Simulation summary

## Ba₃La₃AsP₂Se₃ in Cm
rev-vdW-DF2 results
remark: doubtful: it includes the strain energy of another functional's geometry
energy relative to the composition-weighted average of BaLaPSe and BaLaAsSe in their R3m forms: 0.727 meV per atom